DFT results

Calculations on C$_{3}$H$_{9}$IN$_{6}$O (space group P-1, triclinic) with r²SCAN+rVV10 yield a d$_{NN}$(H–O) of 0.97 angstrom, a d$_{NN}$(H–N) of 1.01 angstrom, a d$_{NN}$(C–N) of 1.32 angstrom and a d$_{NN}$(H–I) of 2.65 angstrom.
Calculations on InGa$_{4}$I$_{5}$ (space group Immm, orthorhombic) with r²SCAN+rVV10 yield a d$_{NN}$(Ga–I) of 3.21 angstrom and a d$_{NN}$(In–I) of 3.29 angstrom.
Calculations on V$_{5}$C$_{2}$ (space group C2/c, monoclinic) with DFT-r2SCAN yield a d$_{NN}$(V–C) of 2.05 angstrom.
With DFT-r2SCAN, we obtain for LaCu$_{5}$Ga$_{7}$ (space group Imm2, orthorhombic) a d$_{NN}$(Cu–Ga) of 2.51 angstrom, a first-neighbor distance r(Cu–Cu) of 2.57 angstrom, a first-neighbor distance r(Ga–Ga) of 2.59 angstrom and a d$_{NN}$(La–Ga) of 3.03 angstrom.